We ran r2SCAN on orthorhombic Co3NdP2 in Pmmn and found that its electrons per atom (filled shells, Nd 5d) is 2.6, its band centre from the Fermi level (filled shells, Nd 5d) is -3.13 eV, its electrons per atom (filled shells, Co 3d) is 7.9, its band centre from the Fermi level (filled shells, Co 3d) is -2.08 eV, its electrons per atom (filled shells, P 3p) is 3.7 and its band centre from the Fermi level (filled shells, P 3p) is -4.83 eV.
We ran r2SCAN on tetragonal Ag3PtY4 in P4/mmm and found that its electrons per atom (filled shells, Y 4d) is 2.1, its band centre from the Fermi level (filled shells, Y 4d) is -2.16 eV, its electrons per atom (filled shells, Pt 5d) is 9.0, its band centre from the Fermi level (filled shells, Pt 5d) is -3.42 eV, its electrons per atom (filled shells, Ag 4d) is 9.7 and its band centre from the Fermi level (filled shells, Ag 4d) is -5.24 eV.
We ran r2SCAN+rVV10 on rhombohedral TlFrI2 in R-3m and found that its electrons per atom (filled shells, Tl 6s) is 2.0, its band centre from the valence band top (filled shells, Tl 6s) is -3.66 eV, its electrons per atom (filled shells, Tl 6p) is 0.9, its electrons per atom (filled shells, I 5p) is 5.5 and its band centre from the valence band top (filled shells, I 5p) is -0.98 eV.
We ran r2SCAN+U on tetragonal Np3LiRb4O12 in I4/mmm and found that its electrons per atom (filled shells, O 2p) is 4.6 and its band centre from the valence band top (filled shells, O 2p) is -1.95 eV.
When monoclinic Ni6CoFe3 in P21/m is calculated with r2SCAN, the electrons per atom (filled shells, Fe 3d) is 6.7, the band centre from the Fermi level (filled shells, Fe 3d) is -3.30 eV, the electrons per atom (filled shells, Co 3d) is 7.7, the band centre from the Fermi level (filled shells, Co 3d) is -2.86 eV, the electrons per atom (filled shells, Ni 3d) is 8.8 and the band centre from the Fermi level (filled shells, Ni 3d) is -2.46 eV.
When rhombohedral PuY3Rb3O8 in R-3m is calculated with r2SCAN+U, the electrons per atom (filled shells, Rb 4p) is 5.9, the band centre from the valence band top (filled shells, Rb 4p) is -11.09 eV, the electrons per atom (filled shells, Y 4d) is 1.2, the band centre from the valence band top (filled shells, Y 4d) is -2.89 eV, the electrons per atom (filled shells, Pu 6d) is 1.5 and the band centre from the valence band top (filled shells, Pu 6d) is -3.34 eV.
When triclinic C17H8Br2F4O2 in P-1 is calculated with r2SCAN+rVV10, the electrons per atom (filled shells, C 2p) is 2.6, the band centre from the valence band top (filled shells, C 2p) is -5.01 eV, the electrons per atom (filled shells, H 1s) is 0.7, the band centre from the valence band top (filled shells, H 1s) is -5.19 eV, the electrons per atom (filled shells, O 2p) is 4.6 and the band centre from the valence band top (filled shells, O 2p) is -3.23 eV.
We ran r2SCAN+rVV10 on orthorhombic TaBaRbS4 in Pnma and found that its electrons per atom (filled shells, Rb 4p) is 6.0, its band centre from the valence band top (filled shells, Rb 4p) is -10.07 eV, its electrons per atom (filled shells, Ba 5p) is 6.0, its band centre from the valence band top (filled shells, Ba 5p) is -12.11 eV, its electrons per atom (filled shells, Ta 5d) is 3.7 and its electrons per atom (filled shells, S 3p) is 4.8.
When monoclinic SnTl2GeBr6 in P21/c is calculated with r2SCAN+rVV10, the electrons per atom (filled shells, Ge 4s) is 1.9, the band centre from the valence band top (filled shells, Ge 4s) is -7.27 eV, the electrons per atom (filled shells, Ge 4p) is 1.7, the electrons per atom (filled shells, Br 4p) is 5.3 and the band centre from the valence band top (filled shells, Br 4p) is -3.20 eV.
We ran r2SCAN on monoclinic Mg2K2PoO6 in C2/m and found that its electrons per atom (filled shells, K 3p) is 6.0, its band centre from the valence band top (filled shells, K 3p) is -11.80 eV, its electrons per atom (filled shells, Po 6p) is 1.3, its band centre from the valence band top (filled shells, Po 6p) is -4.05 eV, its electrons per atom (filled shells, O 2p) is 5.2 and its band centre from the valence band top (filled shells, O 2p) is -1.49 eV.
We ran r2SCAN on monoclinic Al3GaW3Ge2 in C2 and found that its electrons per atom (filled shells, W 5d) is 5.3, its band centre from the Fermi level (filled shells, W 5d) is -2.49 eV, its electrons per atom (filled shells, Ga 4s) is 1.0, its band centre from the Fermi level (filled shells, Ga 4s) is -6.95 eV, its electrons per atom (filled shells, Ga 4p) is 2.3 and its band centre from the Fermi level (filled shells, Ga 4p) is -3.76 eV.
When half-Heusler SnIrTa is calculated with r2SCAN, the electrons per atom (filled shells, Sn 5p) is 3.0 and the band centre from the valence band top (filled shells, Sn 5p) is -2.97 eV.